Simulation summary

Calculations on the O-doped Σ19(331)[1$\bar{1}$0] symmetric tilt GB of fcc Cu (solute at its minimum-energy site, area per solute 1.11 nm²) with DFT (r2SCAN) yield a minimum O-Cu distance from the solute of 2.01 angstrom, a Bader partial charge of the O impurity atom of -1.11 e and a Voronoi volume V$_{V}$ of solute O of 9.2 Å^3.